{"compound": "wurtzite aluminum nitride", "system": "substitutional lithium on the aluminum site (LiAl), charge 0, spin 1, about Cs symmetry, nucleus: Al with 4 N at 1.87 to 1.91 Å, 1.91 Å from the atom with the most spin", "method": "DD-PBE0 on HSE06 geometries", "²⁷Al quadrupolar coupling constant [MHz]": 6.17, "atomic spin population (Voronoi partitioning) [electrons]": 0.000}